First-principles data

Formula & Theory & Threshold voltage (Vt) [V] & Channel charge per unit area [10¹²/cm²] & Effective WF [eV] \\
\hline
TiN-gated stack (high-k: 1.8 nm HfO$_{2}$, IL: 0.74 nm SiO$_{2}$) with 1 N in the O plane & VASP (PBE) & -0.325 & 16.2 & 3.88 \\